transition state for HfI4 + SiH(OSiH3)3 → HfHI3 + SiI(OSiH3)3 in the gas phase, singlet path; second reactant: a molecular model of a hydride; surface modeled: silica
functional: ωB97X-D3(BJ)
remark: another of the model's groups binds in the highest saddle, which may lie too low
absolute value of the imaginary frequency: 60 cm⁻¹
hafnium–silicon interatomic distance for the additional bond joining the reactants: 2.85 Å
Hf-Si Mayer bond order (extra bond between the reactants): 0.22
hafnium–oxygen interatomic distance for the additional bond joining the reactants: 2.25 Å
Hf-O Mayer bond order (extra bond between the reactants): 0.36
Hirshfeld charge of the first reactant fragment: 0.00 e

TS for the homogeneous vapor-phase exchange of ligands that converts AlH(CH3)2 and SiH2Cl2 into AlH2(CH3) and SiHCl2CH3, reaction path with 2S+1 = 1
functional: ωB97X-D3(BJ)
absolute value of the imaginary frequency: 151 cm⁻¹
aluminum–silicon interatomic distance for the additional bond joining the reactants: 2.59 Å
Al-Si Mayer bond order (extra bond between the reactants): 0.30
Hirshfeld charge of the first reactant fragment: 0.09 e

transition state of the gas-phase oxidative addition Pt(acac)2 + SiH4 → PtH(SiH3)(acac)2, singlet path; acac: acetylacetonate
functional: ωB97X-D3(BJ)
absolute value of the imaginary frequency: 288 cm⁻¹
Hirshfeld charge of the first reactant fragment: 0.04 e

gas-phase insertion TS for WF6 + SiF2 → W(SiF3)F5, reaction path with 2S+1 = 1
functional: ωB97X-V
absolute value of the imaginary frequency: 192 cm⁻¹
Hirshfeld charge of the first reactant fragment: 0.03 e

transition state of the gas-phase ligand exchange Ru(C2H5)Cp(CO)2 + AlH3 → RuH(C2H5)(CO)2 + AlH2Cp, singlet pathway, elementary step 1 of 2
functional: ωB97X-D3(BJ)
absolute value of the imaginary frequency: 285 cm⁻¹
ruthenium–aluminum interatomic distance for the additional bond joining the reactants: 3.09 Å
Ru-Al Mayer bond order (extra bond between the reactants): 0.14
Hirshfeld charge of the first reactant fragment: 0.23 e

transition state for gas-phase oxidative addition of SiH4 to Pt(CH3)2(CO)2 to give PtH(SiH3)(CH3)2(CO)2, reaction path with 2S+1 = 1
functional: ωB97X-D3(BJ)
absolute value of the imaginary frequency: 235 cm⁻¹
Hirshfeld charge of the first reactant fragment: 0.08 e

transition state of the gas-phase abstraction Ni(tmeda)Cl2 + SiH3 → Ni(tmeda)Cl + SiH3Cl, doublet path; tmeda: tetramethylethylenediamine
functional: ωB97X-V
absolute value of the imaginary frequency: 96 cm⁻¹
nickel–silicon interatomic distance for the additional bond joining the reactants: 2.48 Å
Ni-Si Mayer bond order (extra bond between the reactants): 0.43
Hirshfeld charge of the first reactant fragment: -0.04 e
excess of spin-up over spin-down electrons on the first reactant's atoms: 1.06

transition state for MoO2Br2 + Si(OSiH3)3 → MoO2Br + SiBr(OSiH3)3 in the gas phase, doublet path; second reactant: a molecular model of an E′ centre, which is a threefold Si with an unpaired electron; surface modeled: silica
functional: ωB97X-D3(BJ)
absolute value of the imaginary frequency: 173 cm⁻¹
Hirshfeld charge of the first reactant fragment: 0.05 e
excess of spin-up over spin-down electrons on the first reactant's atoms: 0.25